Simulation summary

| Formula | Space group | Case | Method | Remark | Result |
|---|---|---|---|---|---|
| TbHo3S6 | P21/m | N on S's site, site 2e at 0.4 0.25 0.56 | r²SCAN with HSE06 band edges | further charges may be stable | unpaired electrons (charge 0) 1; unpaired electrons (charge -1) 0.00 |
| BaSi7N10 | Pc | S on N's site, site 2a at 0.22 0.16 0.34 | r²SCAN with HSE06 band edges | further charges may be stable | unpaired electrons (charge +1) 0.00; unpaired electrons (charge 0) 1; unpaired electrons (charge -1) 0.00 |
| Na2Ca3B5O8(SO4)2(OH)2Cl | C2/c | Se on Cl's site | r²SCAN with HSE06 band edges | - | unpaired electrons (charge +3) 0.00; unpaired electrons (charge +2) 1; unpaired electrons (charge +1) 0.00; unpaired electrons (charge 0) 1; unpaired electrons (charge -1) 0.00 |
| rutile TiO2 | P42/mnm | Zn on Ti's site | r²SCAN with HSE06 band edges | - | unpaired electrons (charge +1) 1; unpaired electrons (charge 0) 0.00; unpaired electrons (charge -2) 0.00 |
| Na$_{2}$RbBO$_{3}$ | Pmmn | $\mathrm{Ba_{Rb}}$ defect | r²SCAN with HSE06 band edges | further charges may be stable | unpaired electrons (charge +1) 0.00; unpaired electrons (charge 0) 1 |
| ZnBe3Se4 | P-43m | interstitial Be | r²SCAN with HSE06 band edges | - | unpaired electrons (charge +2) 0.00; unpaired electrons (charge 0) 0.00; unpaired electrons (charge -1) 1; unpaired electrons (charge -2) 0.00 |
| Ti$_{3}$Sr$_{2}$O$_{8}$ | C2/m | $\mathrm{Nb_{Ti}}$ defect, 4h site at (0, 0.27, 0.5) | r²SCAN with HSE06 band edges | further charges may be stable | unpaired electrons (charge +1) 0.00; unpaired electrons (charge 0) 1 |
| Ge4Se3S | P-1 | V on Ge's site, site 2i at 0.24 0.62 0.62 | r²SCAN+rVV10 with HSE06 band edges | - | unpaired electrons (charge 0) 3 |
| scandium niobate | Pnc2 | $\mathrm{Nb_{i}}$ defect | r²SCAN with HSE06 band edges | - | unpaired electrons (charge +5) 0.00; unpaired electrons (charge +4) 1; unpaired electrons (charge +3) 0.00; unpaired electrons (charge 0) 1; unpaired electrons (charge -1) 0.00 |
| BaGeOF$_{4}$ | Pbcm | $\mathrm{O_{i}}$ defect | r²SCAN with HSE06 band edges | - | unpaired electrons (charge +2) 0.00; unpaired electrons (charge +1) 1; unpaired electrons (charge 0) 0.00; unpaired electrons (charge -2) 0.00 |
| Ti2Rh2SbAs | Pm | Sb vacancy, site 1b at 0.37 0.5 0.62 | r²SCAN with HSE06 band edges | further charges may be stable | unpaired electrons (charge +1) 0.00; unpaired electrons (charge 0) 1; unpaired electrons (charge -2) 3; unpaired electrons (charge -3) 2 |
| CaAl4O7 | C2/c | interstitial O | r²SCAN with HSE06 band edges | further charges may be stable | unpaired electrons (charge 0) 0.00; unpaired electrons (charge -1) 1; unpaired electrons (charge -2) 0.00 |